| compound | symmetry | case | method | result |
|---|---|---|---|---|
| CuAl0.75In0.25Se2 | I-42d | random alloy | r2SCAN meta-GGA | mixing energy 5.1 meV/atom; interaction parameter 0.108 eV per shared site; density 5.03 g/cm³; volume above Vegard's law 0.0 % |
| Fe0.5Mo0.5 | Im-3m | random alloy | r2SCAN meta-GGA | mixing energy 152.2 meV/atom; interaction parameter 0.609 eV per shared site; net spin moment 1.19 μB/atom; density 9.14 g/cm³; volume above Vegard's law 1.2 % |
| PdS1.5Se0.5 | Pbca | random alloy | r2SCAN+rVV10 | mixing energy 9.8 meV/atom; interaction parameter 0.078 eV per shared site; density 5.41 g/cm³; volume above Vegard's law 0.5 % |
| Sc0.75Gd0.25AlO3 | Pnma | chemically disordered alloy | r2SCAN meta-GGA | mixing energy 24.5 meV/atom; interaction parameter 0.653 eV per shared site; net spin moment 0.00 μB/atom; density 5.12 g/cm³; volume above Vegard's law 0.6 % |
| Zr5Si1.5Ir1.5 | P63/mcm | random alloy | r2SCAN meta-GGA | mixing energy 60.7 meV/atom; interaction parameter 0.647 eV per shared site; net spin moment 0.00 μB/atom; density 8.39 g/cm³; volume above Vegard's law 0.8 % |
| Ru0.067Al0.933P | F-43m | chemically disordered alloy | r2SCAN meta-GGA | mixing energy 52.8 meV/atom; interaction parameter 1.698 eV per shared site; net spin moment 0.00 μB/atom; density 2.56 g/cm³; volume above Vegard's law 0.3 % |
| Ga0.631Al0.369P | F-43m | chemically disordered alloy | r2SCAN meta-GGA | mixing energy 2.7 meV/atom; interaction parameter 0.023 eV per shared site; density 3.46 g/cm³; volume above Vegard's law 0.0 % |
| Ba0.743Pb0.257Te | Fm-3m | chemically disordered alloy | r2SCAN+rVV10 | mixing energy 24.1 meV/atom; interaction parameter 0.252 eV per shared site; density 5.75 g/cm³; volume above Vegard's law 0.4 % |